Simulation summary

| Crystal | Space group | System | Theory | Remark | Result |
|---|---|---|---|---|---|
| AgCuNiSn | P2₁/m | V_Sn×, 32 atoms per supercell | r²SCAN | - | density of states within about 0.4 eV of the Fermi level 0.428 states/eV per atom |
| Cu₃NiSe₄ | P4̄3m | - | AM05 | - | density of states within about 0.4 eV of the Fermi level 0.842 states/eV per atom |
| Pt₂Pd₅Al | Pbam | V_Pd× (site 3 of 3), 32 atoms per supercell | SCAN+rVV10 | - | density of states within about 0.4 eV of the Fermi level 0.978 states/eV per atom |
| TaNb₅Ru₆ | Immm | - | BEEF-vdW | - | density of states within about 0.4 eV of the Fermi level 0.728 states/eV per atom |
| NbMoSi2C4 | P3m1 | Sb substituting for Si (site 1 of 2), 1 in 8 | r²SCAN+SOC | - | density of states within about 0.4 eV of the Fermi level 0.454 states/eV per atom |
| Y₈GeP₃Se₄ | R3̄m | S_P, on 1 of 6 sublattice sites | GGA-PBEsol | - | density of states within about 0.4 eV of the Fermi level 0.315 states/eV per atom |
| Ca₂Zn₇In | C222 | Cd_Zn (site 3 of 5), on 1 of 21 sublattice sites | r²SCAN | - | density of states within about 0.4 eV of the Fermi level 0.401 states/eV per atom |
| ScRhCu₂ | P4/mmm | V_Sc×, 32 atoms per supercell | r²SCAN+SOC | - | density of states within about 0.4 eV of the Fermi level 0.265 states/eV per atom |
| Ag₆GaSn | P4/mmm | Cd_Ag (next to 8 Ag and 4 Ga), on 1 of 24 sublattice sites | HSE06 | doubtful | density of states within about 0.4 eV of the Fermi level 0.228 states/eV per atom |
| Ni₂Ge (dinickel germanide) | P6₃/mmc | Mn_Ge, 25% Mn-doped | rMS-RPBEl | - | density of states within about 0.4 eV of the Fermi level 0.646 states/eV per atom; spin polarisation near the Fermi level -8.05 %; net spin moment of the cell 5.102 μB; largest spin moment on one atom 3.628 μB |
| Ag₅Cu₄ | R3 | Cd_Ag (site 1 of 3), on 1 of 20 sublattice sites | r²SCAN | - | density of states within about 0.4 eV of the Fermi level 0.269 states/eV per atom |
| SrNiAl2 | R3m | - | r²SCAN | - | density of states within about 0.4 eV of the Fermi level 0.545 states/eV per atom |
| Sr3CaRh8 | Cm | neutral Sr vacancy (next to 3 Ca, 12 Rh and 1 Sr), 36-atom cell | r²SCAN | doubtful: the average over energy may be far from the value at the Fermi level itself, and can even change the other way | density of states within about 0.4 eV of the Fermi level 1.052 states/eV per atom |
| VPd₁₄Ga | P4/mmm | Ga_Pd× (site 5 of 5), 32 atoms per supercell | SG4 | - | density of states within about 0.4 eV of the Fermi level 0.991 states/eV per atom |
| GaGe₂Bi | I4̄2d | Al_Ge, on 1 of 16 sublattice sites | HSE06 | - | density of states within about 0.4 eV of the Fermi level 0.119 states/eV per atom |
| NiAgAl3 | I4mm | Ge substituting for Al (next to 4 Ag and 8 Al), 1 in 15 | GGA-PBEsol | - | density of states within about 0.4 eV of the Fermi level 0.409 states/eV per atom |
| LaCuO₃ | R3̄c | Re_Cu, on 1 of 8 sublattice sites | GGA-PBEsol | - | density of states within about 0.4 eV of the Fermi level 0.224 states/eV per atom |
| Nb₅Tl | Cmmm | - | r²SCAN | - | density of states within about 0.4 eV of the Fermi level 0.796 states/eV per atom |
| Y₄ScAs₅ | I4/m | Hf_Sc, on 1 of 4 sublattice sites | HSE06 | - | density of states within about 0.4 eV of the Fermi level 0.093 states/eV per atom |
| Nb₂CuZn₃ | P6₃/mmc | V_Nb×, 36 atoms per supercell | optB88-vdW | - | density of states within about 0.4 eV of the Fermi level 0.716 states/eV per atom |
| YPdAs₂ | C2/m | Ni_Pd, on 1 of 8 sublattice sites | HSE06 | doubtful: the cells may differ in a second way, such as a distortion that only some of them made, so their differences needn't come from the stated change | density of states within about 0.4 eV of the Fermi level 0.407 states/eV per atom |
| BaPt₄Ge₁₂ | Im3̄ | - | rev-vdW-DF2 | - | density of states within about 0.4 eV of the Fermi level 0.509 states/eV per atom |
| RhCu₃Al₆ | P3m1 | In_Al (site 1 of 6), on 1 of 18 sublattice sites | r²SCAN | - | density of states within about 0.4 eV of the Fermi level 0.180 states/eV per atom |
| Ca₆FeN₅ | P6₃/mcm | Fᵢ×, 24 atoms per supercell | MS0 | doubtful: the average over energy may be far from the value at the Fermi level itself, and can even change the other way | density of states within about 0.4 eV of the Fermi level 0.077 states/eV per atom; spin polarisation near the Fermi level 76.22 % |
| MgAgCu2 | I-4m2 | - | GGA-PBEsol | - | density of states within about 0.4 eV of the Fermi level 0.297 states/eV per atom |
| Ca3Zn9In2Ga | Fmm2 | - | BEEF-vdW | - | density of states within about 0.4 eV of the Fermi level 0.421 states/eV per atom |
| Ca₂Ag₄ZnGa₃ | P4̄m2 | V_Ag× (site 3 of 3), 30 atoms per supercell | GGA-PBEsol | - | density of states within about 0.4 eV of the Fermi level 0.467 states/eV per atom |
| BaSr₂Fe₃O₉ | P3̄m1 | - | r²SCAN | - | density of states within about 0.4 eV of the Fermi level 0.160 states/eV per atom; spin polarisation near the Fermi level 22.21 %; largest spin moment on one atom 3.357 μB; energy of mixing from BaFeO3 and SrFeO3 in the Pm-3m structure 6.602 meV/atom |
| TiNi5Si | P4/mmm | neutral Si-on-Ti antisite, 28-atom cell | HSE06 | - | density of states within about 0.4 eV of the Fermi level 0.170 states/eV per atom |
| Ta₃Te₅Se | Cm | - | HSE06+D3(BJ) | - | density of states within about 0.4 eV of the Fermi level 0.264 states/eV per atom; energy of mixing from TaTe2 and TaSe2 in the C2/m structure 0.287 meV/atom |
| Mg₂Ag₃In | Cmmm | - | r²SCAN-L | - | density of states within about 0.4 eV of the Fermi level 0.226 states/eV per atom |
| L10 PtMn | - | W_Pt, on 1 of 16 sublattice sites | HISS | doubtful: the run may have ended in a false, metastable or unconverged electronic or spin state | density of states within about 0.4 eV of the Fermi level 0.290 states/eV per atom; largest spin moment on one atom 4.345 μB |